DFT results

Ta3W2Mo3 (space group No. 47)
functional: rev-vdW-DF2
formation energy from the elements: -0.13 eV per atom

CuZnHgBTe4 (space group No. 82)
functional: GGA-PBEsol
average volume per atom: 25.7 Å³/atom

Ta3Mo5 (space group No. 155)
functional: GGA-PBEsol
reflectance at 589 nm: 65.67 %
n(193 nm): 1.413
extinction coefficient at 193 nm: 3.094

ordered Hf0.25Ti0.75Se2 (space group No. 12)
functional: r²SCAN
average volume per atom: 22.7 Å³/atom

Ti3Si (space group No. 225)
functional: GGA-PBEsol
N(E) within ~0.2 eV of EF: 1.073 states/eV per atom
mean Fermi velocity ⟨vF⟩: 2.060 10⁵ m/s
spin polarization P close to the Fermi level: -29.91 %
maximum atom-resolved spin moment: 0.709 μB

BaAg2SnSe4 (space group No. 112)
functional: r²SCAN
mass density: 5.806 g/cm3
mean nearest-neighbour (NN) spacing: 2.704 Å
cell length a: 7.192 Å
cell length c: 8.710 Å
measured: BaAg2SnSe4 (orthorhombic, I222): density = 5.941 g/cm³ (calculated from X-ray cell)

Lu2CCl2 (space group No. 166), at p = 1 GPa
functional: TASK
electron effective mass: 0.53 mₑ

Sn3SeTe2 (space group No. 164), uniaxially strained by -0.5% along [0001]
functional: GGA-PBEsol
strain energy Es: 0.117 meV atom⁻¹
σ (uniaxial, tension positive): -0.232 GPa